Computed values

Ga3BN4 in Cm by PBEsol (remark: doubtful: the cell and its end members may not have kept one structure) → E_mix (ref. GaN and BN, both P63mc) 240.5 meV/atom